compound & symmetry & theory & atomic volume [Å³/atom] \\
\hline
TiCu$_{2}$ & P6/mmm & PET-OMat-S (machine-learned potential) & 13 \\
Y$_{8}$IrZn$_{2}$ & C2/m & DFT (PBEsol) & 25 \\
PtAg & Pmmn & EAM (force field) & 16 \\
Nb4InC2Se & P-6m2 & PET-OMAD-S (machine-learned potential) & 15 \\